{"compound": "h-BN", "system": "iron interstitial (Feᵢ)", "method": "r2SCAN+rVV10", "Bader charge of the Fe atom in charge state +1 [e]": 0.91, "Bader charge of the Fe atom in charge state 0 [e]": 0.55}
{"compound": "4H-SiC", "space_group": "P63mc", "system": "Fe on Si's site, on the 2b site with 4 C neighbours at a mean 1.89 Å", "method": "r²SCAN", "remark": "this charge state isn't settled", "Bader charge of the Fe atom in charge state +1 [e]": 1.04, "Bader charge of the Fe atom in charge state 0 [e]": 0.99}
{"compound": "InAs", "system": "iron substituting for indium (FeIn)", "method": "r2SCAN+rVV10", "Bader charge of the Fe atom in charge state 0 [e]": 0.86}
{"compound": "AlSb", "system": "iron substituting for aluminum (FeAl)", "method": "r2SCAN+rVV10", "Bader charge of the Fe atom in charge state 0 [e]": 0.60, "Bader charge of the Fe atom in charge state -1 [e]": 0.53, "Bader charge of the Fe atom in charge state -2 [e]": 0.31}
{"compound": "MgO", "space_group": "Fm-3m", "system": "Fe on Mg's site", "method": "r²SCAN", "Bader charge of the Fe atom in charge state +3 [e]": 1.96, "Bader charge of the Fe atom in charge state +1 [e]": 1.81, "Bader charge of the Fe atom in charge state 0 [e]": 1.35, "Bader charge of the Fe atom in charge state -1 [e]": 0.73}
{"compound": "zinc-blende GeSi", "system": "iron interstitial (Feᵢ)", "method": "r²SCAN", "Bader charge of the Fe atom in charge state +1 [e]": 0.40, "Bader charge of the Fe atom in charge state 0 [e]": 0.22}
{"compound": "α-Si₃N₄", "system": "iron interstitial (Feᵢ)", "method": "r²SCAN", "Bader charge of the Fe atom in charge state +2 [e]": 1.30, "Bader charge of the Fe atom in charge state +1 [e]": 0.80, "Bader charge of the Fe atom in charge state 0 [e]": 0.31, "Bader charge of the Fe atom in charge state -2 [e]": -0.80, "Bader charge of the Fe atom in charge state -3 [e]": -0.61, "Bader charge of the Fe atom in charge state -4 [e]": -0.95}
{"compound": "tetragonal BaTiO₃", "system": "iron substituting for titanium (FeTi)", "method": "r²SCAN", "remark": "the perfect host is probably unstable at 0 K; this charge state isn't settled", "Bader charge of the Fe atom in charge state +2 [e]": 1.94}
{"compound": "iron substituting for tungsten next to one hydrogen adatom in free-standing monolayer 2H-WSe₂", "method": "HSE", "remark": "the same atoms are lower as another defect; such sites, shapes and spins missed their lab check", "Bader (QTAIM) charge of the Fe atom, q = -2 [e]": 1.05, "nearest-neighbour H–Se distance in charge state -2 [Å]": 1.49, "H height above the top atomic layer in charge state -2 [Å]": 1.14, "Bader (QTAIM) charge of the H atom, q = -2 [e]": -0.10}
{"compound": "molybdenite (MoS₂)", "space_group": "P6₃/mmc, #194", "system": "iron interstitial (Feᵢ)", "method": "r2SCAN+rVV10", "Bader charge of the Fe atom in charge state +2 [e]": 1.18, "Bader charge of the Fe atom in charge state +1 [e]": 0.84, "Bader charge of the Fe atom in charge state 0 [e]": 0.72, "Bader charge of the Fe atom in charge state -1 [e]": 0.61, "Bader charge of the Fe atom in charge state -2 [e]": 0.52}
{"compound": "Ge", "system": "substitutional iron impurity (FeGe)", "method": "r²SCAN", "Bader charge of the Fe atom in charge state 0 [e]": 0.43, "Bader charge of the Fe atom in charge state -1 [e]": 0.33, "Bader charge of the Fe atom in charge state -2 [e]": 0.16}
{"compound": "monoclinic ZrO₂", "space_group": "P2₁/c, #14", "system": "iron interstitial (Feᵢ)", "method": "r²SCAN", "remark": "this charge state isn't settled", "Bader charge of the Fe atom in charge state +2 [e]": 1.18, "Bader charge of the Fe atom in charge state +1 [e]": 0.95}
{"compound": "Si", "system": "substitutional iron impurity (FeSi)", "method": "r²SCAN", "remark": "may be far off, from a poor partition", "Bader charge of the Fe atom in charge state 0 [e]": 0.17, "Bader charge of the Fe atom in charge state -1 [e]": -0.25}
{"compound": "sinoite (Si₂ON₂)", "system": "iron substituting for silicon (FeSi)", "method": "r²SCAN", "remark": "this charge state isn't settled", "Bader charge of the Fe atom in charge state +1 [e]": 1.61}
{"compound": "beta-Ga2O3", "space_group": "C2/m", "system": "Fe on Ga's site, on the 4i site with 6 O neighbours at a mean 2.00 Å", "method": "r²SCAN", "remark": "this charge state isn't settled", "Bader charge of the Fe atom in charge state +1 [e]": 1.85}
{"compound": "FeSi-type RuSi", "space_group": "P2₁3, #198", "system": "iron interstitial (Feᵢ)", "method": "r²SCAN", "remark": "this charge state isn't settled", "Bader charge of the Fe atom in charge state 0 [e]": -1.10}